Simulation summary

| Formula | System | Method | Remark | ε(0/-1) − E$_{VBM}$, Si [eV] | CTL (0/-1) depth below the Si CBM [eV] | (0/-1) charge transition level above the a-SiO$_{2}$ VBM [eV] | Trap level (0/-1) below E$_{C}$ of a-SiO$_{2}$ [eV] |
|---|---|---|---|---|---|---|---|
| SiO$_{2}$ on Si(001), model 3 | Si dangling bond (backed by three Si, a centre of the Pb family) near the interface, depth in Si = 0.9 Å, relative to interface 1 | HSE06 | one site in one model; this method failed its lab check | 0.85 | 0.28 | 4.27 | 3.20 |